- Sr2Ni3, (110)-cut slab, ~9 Å thick, outermost Sr replaced by La: PBEsol average nearest-neighbor distance ⟨dNN⟩ 2.499 Å, thickness excluding van der Waals radii 7.599 Å, distance from a substituent to the closest unsubstituted atom of the slab 2.408 Å
- Fe3Ga, (10-10)-cut slab, ~13 Å thick, outermost Fe replaced by Ti: PBEsol (remark: doubtful) average nearest-neighbor distance ⟨dNN⟩ 2.436 Å, thickness excluding van der Waals radii 11.75 Å, distance from a substituent to the closest unsubstituted atom of the slab 2.401 Å
- RuO2 (P42/mnm), (100) surface, 11.2 Å film: r2SCAN average nearest-neighbor distance ⟨dNN⟩ 1.921 Å, separation of the film's two opposite outermost atomic planes 10.91 Å, minimum nearest-neighbour distance 1.888 Å
- NbRu3Co2Al4 (110) surface (P4mm, No. 99), 6.4 Å thick layer: PBEsol average nearest-neighbor distance ⟨dNN⟩ 2.496 Å, separation of the film's two opposite outermost atomic planes 4.515 Å, minimum nearest-neighbour distance 2.385 Å
- HfZr2NbS8 (C2/m), sheet, 2 layers: r2SCAN+D3(BJ) average nearest-neighbor distance ⟨dNN⟩ 2.516 Å, thickness excluding van der Waals radii 8.821 Å, average interlayer spacing 5.868 Å
- Ni2AuInSb (11-20) surface (P3m1, No. 156), 6.3 Å thick layer: r2SCAN average nearest-neighbor distance ⟨dNN⟩ 2.572 Å, separation of the film's two opposite outermost atomic planes 4.525 Å, minimum nearest-neighbour distance 2.434 Å
- Cu11Al (10-10) surface (P-62m, No. 189), 11.4 Å thick layer: r2SCAN average nearest-neighbor distance ⟨dNN⟩ 2.478 Å, separation of the film's two opposite outermost atomic planes 10.01 Å, minimum nearest-neighbour distance 2.439 Å
- Nb2W (I4/mmm), (001) surface, 4.9 Å film: r2SCAN average nearest-neighbor distance ⟨dNN⟩ 2.708 Å, separation of the film's two opposite outermost atomic planes 2.893 Å, minimum nearest-neighbour distance 2.708 Å
- ZrPd2Cu (100) surface (Pmmn, No. 59), 9.1 Å thick layer: r2SCAN average nearest-neighbor distance ⟨dNN⟩ 2.701 Å, separation of the film's two opposite outermost atomic planes 6.873 Å, minimum nearest-neighbour distance 2.689 Å
- CrB-type YGe (100) surface, 10.6 Å thick layer: r2SCAN average nearest-neighbor distance ⟨dNN⟩ 2.791 Å, separation of the film's two opposite outermost atomic planes 8.609 Å, minimum nearest-neighbour distance 2.531 Å
- La2CuAl6Si4 (10-11) surface (R-3m, No. 166), 7.2 Å thick layer: r2SCAN average nearest-neighbor distance ⟨dNN⟩ 2.528 Å, separation of the film's two opposite outermost atomic planes 6.361 Å, minimum nearest-neighbour distance 2.400 Å
- MnCoGe (10-10) surface (P6_3/mmc, No. 194), 10.4 Å thick layer: PBEsol average nearest-neighbor distance ⟨dNN⟩ 2.376 Å, separation of the film's two opposite outermost atomic planes 9.357 Å, minimum nearest-neighbour distance 2.270 Å
- MgSnSi2O6 (C2/c), (001) surface, 5.1 Å film: HSE06 average nearest-neighbor distance ⟨dNN⟩ 1.684 Å, separation of the film's two opposite outermost atomic planes 4.263 Å, minimum nearest-neighbour distance 1.574 Å
- NiSiSe, (100)-cut slab, ~8 Å thick, outermost Se replaced by S: PBEsol average nearest-neighbor distance ⟨dNN⟩ 2.213 Å, thickness excluding van der Waals radii 6.670 Å, distance from a substituent to the closest unsubstituted atom of the slab 2.233 Å
- TaV2Si6 (001) surface (C222, No. 21), 6.4 Å thick layer: r2SCAN average nearest-neighbor distance ⟨dNN⟩ 2.497 Å, separation of the film's two opposite outermost atomic planes 4.464 Å, minimum nearest-neighbour distance 2.420 Å
- Sb4Te3 (11-20) surface (R-3m, No. 166), 8.6 Å thick layer: r2SCAN average nearest-neighbor distance ⟨dNN⟩ 2.844 Å, separation of the film's two opposite outermost atomic planes 6.510 Å, minimum nearest-neighbour distance 2.730 Å
- Mo2SSe2Te (Cm), sheet, 2 layers: HSE06+D3 average nearest-neighbor distance ⟨dNN⟩ 2.473 Å, thickness excluding van der Waals radii 10.35 Å, average interlayer spacing 6.781 Å
- LaScPt2Ge2 (10-10) surface (P-3m1, No. 164), 7.6 Å thick layer: PBEsol average nearest-neighbor distance ⟨dNN⟩ 2.630 Å, separation of the film's two opposite outermost atomic planes 6.274 Å, minimum nearest-neighbour distance 2.428 Å
- MgZrAl (10-10) surface (P-62m, No. 189), 20.4 Å thick layer: r2SCAN average nearest-neighbor distance ⟨dNN⟩ 2.855 Å, separation of the film's two opposite outermost atomic planes 18.69 Å, minimum nearest-neighbour distance 2.797 Å
- MgAg8In2 (100) surface (C2/m, No. 12), 14.3 Å thick layer: r2SCAN average nearest-neighbor distance ⟨dNN⟩ 2.863 Å, separation of the film's two opposite outermost atomic planes 13.52 Å, minimum nearest-neighbour distance 2.848 Å
- Ti2WMoC4 (11-20) surface (R3m, No. 160), 4.6 Å thick layer: r2SCAN average nearest-neighbor distance ⟨dNN⟩ 2.073 Å, separation of the film's two opposite outermost atomic planes 3.254 Å, minimum nearest-neighbour distance 2.030 Å
- Ca2RuSi2 (010) surface (C2/m, No. 12), 8.5 Å thick layer: r2SCAN average nearest-neighbor distance ⟨dNN⟩ 2.582 Å, separation of the film's two opposite outermost atomic planes 6.800 Å, minimum nearest-neighbour distance 2.283 Å
- GdRu4Sn6 (I-42m), (100) surface, 10.2 Å film: PBEsol average nearest-neighbor distance ⟨dNN⟩ 2.641 Å, separation of the film's two opposite outermost atomic planes 9.134 Å, minimum nearest-neighbour distance 2.420 Å
- Nb2Pd (101) surface (I4/mcm, No. 140), 9.9 Å thick layer: r2SCAN average nearest-neighbor distance ⟨dNN⟩ 2.598 Å, separation of the film's two opposite outermost atomic planes 8.447 Å, minimum nearest-neighbour distance 2.533 Å
- ScIrO4 (010) surface (P2_1/c, No. 14), 7.6 Å thick layer: r2SCAN average nearest-neighbor distance ⟨dNN⟩ 1.911 Å, separation of the film's two opposite outermost atomic planes 7.105 Å, minimum nearest-neighbour distance 1.802 Å
- Mg4CuO5 (110) surface (I4/mmm, No. 139), 6.3 Å thick layer: r2SCAN average nearest-neighbor distance ⟨dNN⟩ 2.063 Å, separation of the film's two opposite outermost atomic planes 4.422 Å, minimum nearest-neighbour distance 2.001 Å
- TiIr8 (110) surface (I4/mmm, No. 139), 17.2 Å thick layer: r2SCAN average nearest-neighbor distance ⟨dNN⟩ 2.675 Å, separation of the film's two opposite outermost atomic planes 15.22 Å, minimum nearest-neighbour distance 2.619 Å
- HfZr4C5 (110) surface (I4/mmm, No. 139), 4.7 Å thick layer: r2SCAN average nearest-neighbor distance ⟨dNN⟩ 2.203 Å, separation of the film's two opposite outermost atomic planes 2.228 Å, minimum nearest-neighbour distance 2.180 Å
- molybdenum monoarsenide (MoAs) (P-6m2, No. 187), (11-20)-oriented surface, 6.6 Å thick layer: r2SCAN average nearest-neighbor distance ⟨dNN⟩ 2.514 Å, separation of the film's two opposite outermost atomic planes 5.508 Å, minimum nearest-neighbour distance 2.478 Å
- WCr (Pm-3m), (110) surface, 6.4 Å film: r2SCAN average nearest-neighbor distance ⟨dNN⟩ 2.549 Å, separation of the film's two opposite outermost atomic planes 4.173 Å, minimum nearest-neighbour distance 2.525 Å
- Ru2RhCo3 (11-20) surface (P3m1, No. 156), 7.9 Å thick layer: PBEsol average nearest-neighbor distance ⟨dNN⟩ 2.432 Å, separation of the film's two opposite outermost atomic planes 6.576 Å, minimum nearest-neighbour distance 2.330 Å
- UAg2Tl2Se4 (010) surface (C2/m, No. 12), 6.3 Å thick layer: PBEsol average nearest-neighbor distance ⟨dNN⟩ 2.664 Å, separation of the film's two opposite outermost atomic planes 5.087 Å, minimum nearest-neighbour distance 2.374 Å